* Rb₂CaYbBi₂ (space group P4̄m2): r²SCAN+rVV10 mn* parallel to the (001) plane 0.37 m0, electron effective mass along the c axis 0.56 m0
* Na₃WF₇ (space group Cm): r²SCAN+U electron eff. mass (7° off the (100) normal) 5.3 m0, effective mass of electrons along the crystallographic b axis 6.3 m0, electron mass 7° off the c-axis 14 m0
* Ir2S2BrCl (space group Pmm2): r²SCAN+rVV10 effective mass of electrons along the crystallographic b axis 0.070 m0, electron mass parallel to the a-axis 2.4 m0, electron effective mass along the c axis 16 m0
* Ba₂PuO₂(AsO₄)₂ (space group C2/m): r2SCAN effective mass of electrons along the crystallographic b axis 3.3 m0